Computed values

According to DFT-PBEsol, Ag2HgSnS3Te [Cm, No. 8] has an a-axis length of 8.439 Å, a lattice constant b of 8.176 Å, a c-axis length of 7.268 Å, a ρ_calc of 6.104 g cm⁻³, an avg. NN distance rNN of 2.512 Å and a cell angle beta (conventional cell) of 124.6 degrees.
At the hybrid DFT (HSE06) level, a Sn dopant on a Si site in Ge3Si [Pmmn, No. 59] (25% Sn-doped) shows an a-axis length of 4.024 Å, a lattice constant b of 8.054 Å, a c-axis length of 5.677 Å, a mean distance between the dopant and its 4 nearest neighbours of 2.586 Å and a relative change in volume per atom of 3.874 %.
According to hybrid DFT (HSE06), YTaN2O [Pmc2_1, No. 26] has an a-axis length of 7.846 Å, a lattice constant b of 5.493 Å, a c-axis length of 5.677 Å, a ρ_calc of 8.521 g cm⁻³, an avg. NN distance rNN of 2.063 Å and a minimum interatomic distance of 1.959 Å.
At the DFT (r2SCAN) level, La6As3TeSe2 [P-1, No. 2] shows an a-axis length of 4.383 Å, a lattice constant b of 8.834 Å and a c-axis length of 9.854 Å.
According to r²SCAN+D3(BJ), Hf2ZrNbS8 [P3m1] has an a-axis length of 3.580 Å and a c-axis length of 23.45 Å.
At the DFT (r2SCAN) level, a Pb dopant on a Ga site in TiNbGaAl [Pmmm, No. 47] (on 1 of 8 sublattice sites) shows an a-axis length of 3.924 Å, a lattice constant b of 4.048 Å, a c-axis length of 4.104 Å, a mean distance between the dopant and its 12 nearest neighbours of 2.925 Å and a relative change in volume per atom of 1.849 %.
At the DFT (r2SCAN) level, Cs2IrFCl5 [I4mm, No. 107] shows an a-axis length of 7.228 Å and a c-axis length of 10.18 Å.
At the DFT (r2SCAN) level, Sr substituting for Ca in Ca2RuZn3 [R-3m] (1 in 8) shows an a-axis length of 5.476 Å, a c-axis length of 13.07 Å, a mean distance between the dopant and its 16 nearest neighbours of 3.252 Å and a relative change in volume per atom of 1.381 %.